Simulation summary

Fm-3m LaMg3(100)/Fm-3m calcium oxide (100) interface | r2SCAN+rVV10 | shortest nearest-neighbour distance across the interface 2.13 Å | interface dipole potential 2.75 eV
I4/mcm Ni2B(101) on P-3m1 CaZn2As2(10-11) | r2SCAN+rVV10 | shortest nearest-neighbour distance across the interface 2.31 Å | interface dipole potential 1.05 eV
I41md TaAs(101) on Fm-3m Li3Sb(110), fit 3 | r2SCAN+rVV10 | shortest nearest-neighbour distance across the interface 2.42 Å | interface dipole potential 1.16 eV
P-421c Pd4Se(100)/R-3c gallium fluoride (10-11) interface | r2SCAN+rVV10 | shortest nearest-neighbour distance across the interface 2.13 Å | interface dipole potential -3.32 eV